{"formula": "Cu4 Si2 Y3", "sg": "C2/m", "case": "neutral Y monovacancy (site 1 of 2), 27-atom cell, from the pure elements", "xc": "DFT-PBEsol", "E_form [eV]": 3.99}
{"formula": "La2 Nb2 O5 S2", "sg": "I4/mmm", "case": "neutral B interstitial defect, 33-atom cell, from the pure elements", "xc": "hybrid DFT (HSE06)", "remark": "doubtful: it includes the strain energy of another functional's geometry", "E_form [eV]": 0.50}
{"formula": "Mo3 S6 Se2 Ti1", "sg": "Pm", "case": "neutral Ti-on-Mo antisite defect (site 3 of 3), 24-atom cell, from the pure elements", "xc": "r²SCAN+rVV10", "E_form [eV]": -0.46}
{"formula": "In4 Sc1 Y3", "sg": "P4/mmm", "case": "neutral Y monovacancy (14-fold site), 32-atom cell, from the pure elements", "xc": "r²SCAN+SOC", "remark": "doubtful: it includes the strain energy of another functional's geometry", "E_form [eV]": 1.50}
{"formula": "Fe7 Ni2 Pt3", "sg": "P2/m", "case": "neutral O interstitial defect, 24-atom cell, from the pure elements", "xc": "DFT-PBEsol", "E_form [eV]": -1.52}
{"formula": "La1 Mn4 Si4 Y1", "sg": "P4/mmm", "case": "neutral Mn-on-Si antisite defect (4-fold site), 30-atom cell, from the pure elements", "xc": "DFT-PBEsol", "remark": "doubtful", "E_form [eV]": 2.22}
{"formula": "Co1 La2 Si1", "sg": "R3m", "case": "neutral Si monovacancy, 28-atom cell, from the pure elements", "xc": "DFT (r2SCAN)", "E_form [eV]": 2.87}
{"formula": "NiAs-type magnesium selenide", "case": "neutral Se monovacancy, 36-atom cell, Se-rich", "xc": "DFT (r2SCAN)", "E_form [eV]": 4.64}
{"formula": "Bi1 Sb2 Sc1 Te6", "sg": "Cm", "case": "neutral Sb monovacancy (site 1 of 2), 30-atom cell, from the pure elements", "xc": "DFT (r2SCAN)", "remark": "doubtful: it includes the strain energy of another functional's geometry", "E_form [eV]": 1.61}
{"formula": "Li5 Nb1 O5", "sg": "C2/c", "case": "neutral Li monovacancy (site 1 of 3), 44-atom cell, from the pure elements", "xc": "hybrid DFT (HSE06)", "remark": "doubtful: it includes the strain energy of another functional's geometry", "E_form [eV]": 5.15}
{"formula": "F4 K2 O2 Ru1", "sg": "C2/m", "case": "neutral H interstitial defect, 36-atom cell, from the pure elements", "xc": "SevenNet-l3i5 (machine-learned potential)", "E_form [eV]": -1.70}
{"formula": "Ca3 Ge3 Pd1", "sg": "Cmcm", "case": "neutral C interstitial defect, 28-atom cell, from the pure elements", "xc": "DFT (r2SCAN)", "E_form [eV]": 2.12}
{"formula": "Ga3 La2 Ni1 Pt4", "sg": "P-4m2", "case": "neutral Ni-on-Pt antisite defect (site 3 of 3), 30-atom cell, from the pure elements", "xc": "optPBE-vdW", "remark": "doubtful: it includes the strain energy of another functional's geometry", "E_form [eV]": 0.81}
{"formula": "L12 ScIr3", "sg": "Pm-3m", "case": "neutral Sc-on-Ir antisite, 32-atom cell, Sc-rich", "xc": "hybrid DFT (HSE06)", "remark": "doubtful: it includes the strain energy of another functional's geometry", "E_form [eV]": -1.06}
{"formula": "Mo2STe3", "sg": "P3m1", "case": "neutral O interstitial, 24-atom cell, from the pure elements", "xc": "DFT-PBEsol", "remark": "doubtful: it includes the strain energy of another functional's geometry", "E_form [eV]": 0.68}
{"formula": "Mg2GeO4 (magnesium orthogermanate)", "sg": "R-3", "case": "neutral Mg monovacancy (site 2 of 2), 42-atom cell, from the pure elements", "xc": "BEEF-vdW", "remark": "doubtful: it includes the strain energy of another functional's geometry", "E_form [eV]": 8.47}